DFT results

r²SCAN run on intermetallic MgZrIn6 (space group P4/mmm, no. 123), Ag-for-Mg substitution (AgMg), 1-in-4 replacement finished: substitution energy = 0.59 eV
r²SCAN run on intermetallic SrSn4 (space group C2/c, no. 15), Sb-for-Sn substitution (SbSn) (11-fold site), 1-in-24 replacement finished: substitution energy = -0.14 eV